## wurtzite AlN(0001) sandwiched between short-circuited Ru(0001) electrodes, 10 cation planes thick, hcp Ru strained to fit the film, abrupt single-domain model
RPBE on r2SCAN+rVV10 geometries results
remark: the same calculation in HSE06 missed its lab check; sensitive to the k-mesh
φ_Bn at the interface where P points from the electrode into the film: 2.60 eV
electron barrier Φ_e at the interface with positive bound polarization charge: 2.80 eV
hole injection barrier at the electrode from which the polarization points away: 1.74 eV
Φ_p (P pointing toward the interface): 1.54 eV